Simulation summary

With hybrid DFT (HSE06), we obtain for Y on Hf's site next to Y on Hf's site in monoclinic HfO2 (P21/c) (charge -1, spin 1/2, about C1 symmetry, nucleus: Hf with 7 O at 2.04 to 2.26 Å, 3.89 Å from the atom with the most spin) (remark: a lower, rearranged state exists) a net spin on the atom (in its Voronoi cell) of -0.001 electrons and a net d spin on the atom (in its PAW sphere) of -0.001 electrons.

Calculations on Al_{Si}-Cl_{C} in 4H-SiC (4H polytype, charge +1, spin 1/2, on the hexagonal site of C and the hexagonal site of Si, about Cs symmetry, nucleus: Si with 3 C at 1.83 Å, 1 Cl at 2.48 Å and 3 Si at 2.62 to 2.64 Å, with the most spin) with PBEsol on HSE06 geometries yield a net spin on the atom (in its Voronoi cell) of 0.240 electrons.